First-principles data

r2SCAN gives an O atom (bonded to 1 In, 1 Ga and 1 Zn; 3.18 Å from the defect) at an O vacancy holding two H (charge 0; as two H on metals; the missing O was bonded to 3 In and 1 Ga; nearest metals Ga at 1.9 Å, In at 2.3 Å, In at 2.4 Å, In at 2.8 Å and Zn at 3.3 Å) in low-density amorphous InGaZnO4 (5.53 g/cm³) (remark: not checked against measurements; a learned potential made the glass; includes a lasting rearrangement of the glass; with the core hole its sign may differ) an initial-state O 1s binding-energy shift (relative to its element's mean in the defect-free film) of -0.34 eV and an initial-state O 1s binding-energy shift (relative to the same atom without the defect) of -0.14 eV.